First-principles data

Calculations on RbK2VO4 [I-42m, #121] with r2SCAN shifted to the HSE06 gap yield a refractive index at long wavelengths of 1.70, an electronic permittivity of 2.89, a refractive index at 589 nm of 1.73, a birefringence at long wavelengths of 0.010, a birefringence at 589 nm of 0.011 and a Abbe number of 33.
Calculations on Rb3K2CuSb2 [R-3m, #166] with r2SCAN+rVV10 shifted to the HSE06 gap yield a refractive index at long wavelengths of 2.49, an electronic permittivity of 6.22, a refractive index at 589 nm of 3.14, a birefringence at long wavelengths of 0.371, a birefringence at 589 nm of 0.830 and an onset of direct absorption at 1 per μm of 2.19 eV.
Calculations on Rb2PrSmSe4 [P2/m, #10] with r2SCAN+rVV10 shifted to the HSE06 gap yield a refractive index at long wavelengths of 2.28, an electronic permittivity of 5.20, a refractive index at 589 nm of 2.44, a birefringence at long wavelengths of 0.125, a birefringence at 589 nm of 0.176 and an onset of direct absorption at 1 per μm of 3.18 eV.
Calculations on CaPbSe2 [P4/mmm] with r2SCAN+rVV10 shifted to the HSE06 gap yield a refractive index at long wavelengths of 3.27, an electronic permittivity of 10.7, a refractive index at 589 nm of 4.13, a birefringence at long wavelengths of 0.088, a birefringence at 589 nm of 0.188 and an onset of direct absorption at 1 per μm of 1.27 eV.
With r2SCAN+U shifted to the HSE06 gap, we obtain for Ba3Cr2SbO9 [Ama2, #40] a refractive index at long wavelengths of 2.52, an electronic permittivity of 6.37, a refractive index at 589 nm of 1.87, a birefringence at long wavelengths of 0.426, a birefringence at 589 nm of 0.640 and an onset of direct absorption at 1 per μm of 1.09 eV.
Calculations on MgGaAlSe4 [I-4, #82] with r2SCAN+rVV10 shifted to the HSE06 gap yield a refractive index at long wavelengths of 2.35, an electronic permittivity of 5.54, a refractive index at 589 nm of 2.48, a birefringence at long wavelengths of 0.003, a birefringence at 589 nm of 0.011 and a Abbe number of 14.
With r2SCAN shifted to the HSE06 gap, we obtain for Lu2ZrO5 [Cmcm] a refractive index at long wavelengths of 1.89, an electronic permittivity of 3.56, a refractive index at 589 nm of 1.92, a birefringence at long wavelengths of 0.040, a birefringence at 589 nm of 0.042 and a Abbe number of 47.
With r2SCAN+rVV10 shifted to the HSE06 gap, we obtain for Cs4Ag2BiSb [Amm2, #38] a refractive index at long wavelengths of 2.67, an electronic permittivity of 7.14, a refractive index at 589 nm of 3.81, a birefringence at long wavelengths of 0.411, a birefringence at 589 nm of 1.438 and an onset of direct absorption at 1 per μm of 1.88 eV.
Calculations on Ba2Cu(OH)6 [P2_1/c, #14] with r2SCAN shifted to the HSE06 gap yield a refractive index at long wavelengths of 1.69, an electronic permittivity of 2.85, a refractive index at 589 nm of 1.70, a birefringence at long wavelengths of 0.028, a birefringence at 589 nm of 0.032 and a Abbe number of 57.
Calculations on K2ZnBr4 [P21/m] with r2SCAN+rVV10 shifted to the HSE06 gap yield a refractive index at long wavelengths of 1.72, an electronic permittivity of 2.96, a refractive index at 589 nm of 1.75, a birefringence at long wavelengths of 0.013, a birefringence at 589 nm of 0.013 and a Abbe number of 35.
With r2SCAN shifted to the HSE06 gap, we obtain for Ce(BH4)3 [Fm-3c, #226] a refractive index at long wavelengths of 1.50, an electronic permittivity of 2.25, a refractive index at 589 nm of 1.51, a Abbe number of 52, an onset of direct absorption at 1 per μm of 4.29 eV and a calculated onset above band gap of 0.03 eV.
With r2SCAN shifted to the HSE06 gap, we obtain for PtRuO4 [I4_1md, #109] a refractive index at long wavelengths of 3.23, an electronic permittivity of 10.4, a refractive index at 589 nm of 4.14, a birefringence at long wavelengths of 0.084, a birefringence at 589 nm of 0.088 and an onset of direct absorption at 1 per μm of 1.95 eV.
Calculations on ZnH4C4O4 [C2/c, #15] with r2SCAN shifted to the HSE06 gap yield a refractive index at long wavelengths of 1.58, an electronic permittivity of 2.50, a refractive index at 589 nm of 1.60, a birefringence at long wavelengths of 0.151, a birefringence at 589 nm of 0.158 and a Abbe number of 59.
Calculations on Li2TlIO6 [R3] with r2SCAN shifted to the HSE06 gap yield a refractive index at long wavelengths of 2.07, an electronic permittivity of 4.30, a refractive index at 589 nm of 2.17, a birefringence at long wavelengths of 0.008, a birefringence at 589 nm of 0.023 and an onset of direct absorption at 1 per μm of 2.99 eV.
With r2SCAN+rVV10 shifted to the HSE06 gap, we obtain for C14H14Sn [P-1] a refractive index at long wavelengths of 1.91, an electronic permittivity of 3.64, a refractive index at 589 nm of 1.99, a birefringence at long wavelengths of 0.417, a birefringence at 589 nm of 0.495 and a Abbe number of 14.
With r2SCAN shifted to the HSE06 gap, we obtain for Sm2Bi2Ti3O12 [I4/mmm, #139] a refractive index at long wavelengths of 2.28, an electronic permittivity of 5.22, a refractive index at 589 nm of 2.35, a birefringence at long wavelengths of 0.022, a birefringence at 589 nm of 0.027 and a Abbe number of 27.
Calculations on Mg3PoO6 [R-3, #148] with r2SCAN shifted to the HSE06 gap yield a refractive index at long wavelengths of 1.93, an electronic permittivity of 3.71, a refractive index at 589 nm of 1.99, a birefringence at long wavelengths of 0.007, a birefringence at 589 nm of 0.014 and a Abbe number of 17.
With r2SCAN+rVV10 shifted to the HSE06 gap, we obtain for Ga2Te2Se [Imm2, #44] a refractive index at long wavelengths of 2.89, an electronic permittivity of 8.33, a refractive index at 589 nm of 3.34, a birefringence at long wavelengths of 0.066, a birefringence at 589 nm of 0.158 and an onset of direct absorption at 1 per μm of 2.05 eV.
With r2SCAN+rVV10 shifted to the HSE06 gap, we obtain for RbScSe2 [P6_3/mmc, #194] a refractive index at long wavelengths of 2.38, an electronic permittivity of 5.67, a refractive index at 589 nm of 2.57, a birefringence at long wavelengths of 0.148, a birefringence at 589 nm of 0.224 and an onset of direct absorption at 1 per μm of 3.14 eV.
Calculations on Li3BiBr6 [C2, #5] with r2SCAN+rVV10 shifted to the HSE06 gap yield a refractive index at long wavelengths of 2.07, an electronic permittivity of 4.30, a refractive index at 589 nm of 2.16, a birefringence at long wavelengths of 0.047, a birefringence at 589 nm of 0.054 and a Abbe number of 16.
With r2SCAN+U+rVV10 shifted to the HSE06 gap, we obtain for TiICl2 [P-1, #2] a refractive index at long wavelengths of 2.06, an electronic permittivity of 4.23, a refractive index at 589 nm of 2.18, a birefringence at long wavelengths of 0.099, a birefringence at 589 nm of 0.139 and an onset of direct absorption at 1 per μm of 2.49 eV.
With r2SCAN+U shifted to the HSE06 gap, we obtain for TlTi2F7 [Cmmm, #65] a refractive index at long wavelengths of 1.67, an electronic permittivity of 2.78, a refractive index at 589 nm of 1.69, a birefringence at long wavelengths of 0.035, a birefringence at 589 nm of 0.037 and a Abbe number of 43.
With r2SCAN+U shifted to the HSE06 gap, we obtain for Mo2O2(PO4)(P2O7) [P-1, #2] a refractive index at long wavelengths of 1.82, an electronic permittivity of 3.32, a refractive index at 589 nm of 1.88, a birefringence at long wavelengths of 0.151, a birefringence at 589 nm of 0.185 and an onset of direct absorption at 1 per μm of 1.44 eV.
With r2SCAN shifted to the HSE06 gap, we obtain for Rb2HgAcF8 [P-1, #2] a refractive index at long wavelengths of 1.61, an electronic permittivity of 2.59, a refractive index at 589 nm of 1.68, a birefringence at long wavelengths of 0.197, a birefringence at 589 nm of 0.268 and an onset of direct absorption at 1 per μm of 2.44 eV.